DFT results

orthorhombic Cd<sub>6</sub>La<sub>2</sub>SiGe (No. 38)
functional: r²SCAN
density of states within about 0.2 eV of the Fermi level: 0.261 states/eV per atom

rhombohedral Al<sub>2</sub>Co<sub>4</sub>RuCr (No. 166)
functional: PBEsol+SOC
net moment: 0.95 μB per atom

SrH2 (P63/mmc)
functional: HSE
calculated band gap: 2.15 eV

tetragonal Zr<sub>3</sub>Ba<sub>4</sub>O<sub>10</sub> (No. 139), at a pressure of 12 GPa
functional: GGA-PBEsol
remark: doubtful
hole mass (harmonic mean over directions): 1.655 m_e

trigonal Ga<sub>2</sub>InTeSe<sub>2</sub> (No. 156)
functional: HSE06+D3
calculated smallest direct gap: 0.980 eV

UPt5Al2 (I4/mmm)
functional: MACE-MPA-0 (machine-learned potential)
volume: 16.2 Å³ per atom

wurtz-stannite CdAg<sub>2</sub>GeS<sub>4</sub>
functional: LAK
remark: doubtful: it includes the strain energy of another functional's geometry
energy of formation: -0.54 eV per atom

trigonal Hg<sub>3</sub>STe<sub>2</sub> (No. 156)
functional: GAM
bulk modulus: 29 GPa

trigonal MoTaCN (No. 156), P3m1 ordering, 12% unlike pairs
functional: r²SCAN
calculated band gap: 0.00 eV

Mn2AlGaN (P4/mmm)
functional: DFT-LDA
density of states within about 0.2 eV of the Fermi level: 0.951 states/eV per atom
spin polarisation near the Fermi level: -20.05 %
largest spin moment on one atom: 1.648 μB

cubic VBaS<sub>3</sub> (No. 221), at a pressure of 4 GPa
functional: r²SCAN
remark: doubtful
net moment: 0.19 μB per atom

monoclinic CdLiKS<sub>2</sub> (No. 12)
functional: HSE
volume: 25.0 Å³ per atom

trigonal NiCoRu (No. 156)
functional: PBEsol+SOC
density of states within about 0.2 eV of the Fermi level: 1.244 states/eV per atom
largest spin moment on one atom: 1.725 μB
largest orbital moment on one atom, in size: 0.084 μB

rhombohedral GaCdPSe (No. 160)
functional: GGA-PBEsol
elastic constant C33: 136.6 GPa
elastic constant C44: 25.27 GPa
Poisson's ratio (Hill average): 0.301
longitudinal speed of sound in a polycrystal: 4.520 km/s
transverse speed of sound in a polycrystal: 2.411 km/s
elastic Debye temperature: 279.3 K

tetragonal Ga<sub>4</sub>P<sub>3</sub>Bi (No. 121)
functional: B3LYP
calculated smallest direct gap: 1.506 eV
median energy of the optical transitions: 4.677 eV

monoclinic Sn<sub>2</sub>AuSb<sub>3</sub> (No. 8)
functional: DFT-LDA
density of states within about 0.4 eV of the Fermi level: 0.265 states/eV per atom

tetragonal BiPdRh (No. 129)
functional: r²SCAN
energy of formation: -0.18 eV per atom

tetragonal Ga<sub>4</sub>Fe<sub>3</sub>Mn (No. 123)
functional: GGA-PBEsol
lattice constant a: 2.858 Å
lattice constant c: 11.59 Å
density: 8.795 g/cm³
mean distance to the nearest neighbour: 2.469 Å

CdHg3Te4 (I-42m), -2% biaxial strain in the (100) plane
functional: GGA-PBEsol
volume: 34.0 Å³ per atom

TiNbCo4 (P4122)
functional: PET-OMat-S (machine-learned potential)
energy of formation: -0.23 eV per atom

monoclinic SiH<sub>2</sub>F<sub>2</sub> (No. 15)
functional: HSE06+D3(BJ)
calculated band gap: 7.97 eV

monoclinic Al<sub>2</sub>SeSCl<sub>2</sub> (No. 6), -2.4% uniaxial deformation along [010]
functional: r²SCAN+D3(BJ)
volume: 24.0 Å³ per atom

orthorhombic CuAlCaS<sub>3</sub> (No. 63)
functional: r²SCAN
hole mass (harmonic mean over directions): 1.179 m_e

cubic Co<sub>3</sub>Ir (No. 221)
functional: rMS-RPBEl
net moment: 1.55 μB per atom